Simulation summary

1. AlH₃F(ads) → AlH₃(ads) + F(ads) on the Ru(0001) surface: rev-vdW-DF2 (remark: this method missed its lab check) activation energy (E_a) relative to the adsorbed reactant state 2.01 eV
2. Cl atom transfer from adsorbed Al(CH₃)₃Cl to the Al-terminated Al₃Ti(110) surface, leaving Al(CH₃)₃*: optB88-vdW//rev-vdW-DF2 (remark: the same calculation in rev-vdW-DF2 missed its lab check; only an estimate, as no saddle converged) activation energy (E_a) relative to the adsorbed reactant state 0.25 eV
3. the reaction ScI* → Sc* + I* on Al/Sc-terminated Al3Sc(111) precovered with 13.8 Al per nm², 1.16 nm² cell: RPBE//rev-vdW-DF2 (remark: the saddle has no imaginary mode on a rigid slab) activation energy (E_a) relative to the adsorbed reactant state 1.23 eV, E_a,rev (from separately adsorbed products) 0.01 eV
4. the reaction MoO2N* → MoON* + O* on Mo/N-terminated β-Mo2N(001): rev-vdW-DF2 (remark: this method missed its lab check) activation energy (E_a) relative to the adsorbed reactant state 1.13 eV
5. SiClF₂(ads) → SiF₂(ads) + Cl(ads) on NiSi(111) with mixed Ni/Si termination: rev-vdW-DF2 (remark: this method missed its lab check) activation energy (E_a) relative to the adsorbed reactant state 0.25 eV
6. the reaction AlH(N(CH3)3)* → Al(N(CH3)3)* + H* on Cu(111): rev-vdW-DF2 (remark: this method missed its lab check) activation energy (E_a) relative to the adsorbed reactant state 0.30 eV
7. reaction AlCl* → Al* + Cl* on Al/Ni-terminated NiAl(110) precovered with 10.7 O per nm², surface cell area 0.94 nm²: RPBE//rev-vdW-DF2 (remark: the surface itself rearranges; only an estimate, as no saddle converged; the top lies below the separated reactants or products) activation energy (E_a) relative to the adsorbed reactant state 1.16 eV, E_a,rev (from separately adsorbed products) -0.56 eV
8. the reaction Al(C2H5)(CH3O)* → Al(C2H5)* + CH3O* on Al-terminated Al3Ta(110): optB88-vdW//rev-vdW-DF2 (remark: the same calculation in rev-vdW-DF2 missed its lab check; the saddle has no imaginary mode on a rigid slab; the top lies below the separated reactants or products) activation energy (E_a) relative to the adsorbed reactant state 0.60 eV
9. reaction Hf(MeCp)(NH2)* → Hf(MeCp)(NH)* + H* on Hf/N-terminated HfN(100): RPBE//rev-vdW-DF2 (remark: the program warned about an electronic state; the barrier may be too low, as DFT didn't follow the whole path) activation energy (E_a) relative to the adsorbed reactant state 0.83 eV
10. surface reaction O₂(ad) → 2 O(ad) on Rh(111) with coadsorbed acetylacetonate (acac) at 1.3 nm⁻², 1.57 nm² cell, acac: acetylacetonate: r2SCAN+rVV10//rev-vdW-DF2 (remark: the same calculation in rev-vdW-DF2 missed its lab check on clean surfaces' barriers; the slab's lower magnetic state isn't used) activation energy (E_a) relative to the adsorbed reactant state 0.12 eV, E_a,rev (from separately adsorbed products) 2.95 eV
11. reaction CF3C(O)2CHC(CF3)O* → hfac* + O* on Ir(111), hfac: hexafluoroacetylacetonate: optB88-vdW//rev-vdW-DF2 (remark: the same calculation in rev-vdW-DF2 missed its lab check) activation energy (E_a) relative to the adsorbed reactant state 0.72 eV
12. RhF₅(ads) → RhF₄(ads) + F(ads) on RhAl(110) with mixed Al/Rh termination: RPBE//rev-vdW-DF2 activation energy (E_a) relative to the adsorbed reactant state 0.04 eV